Simulation summary

BAl3As4 in No. 6 was studied in PBE, where its ⟨d⟩ from the B site to its 4 NNs equals 2.200 angstrom.

Within RPBE+D3, P4S3Se3 in No. 8 (ε_biax = +2.4% in the (001) plane, all other strains zero) is found to have a calculated E_g of 0.0 eV.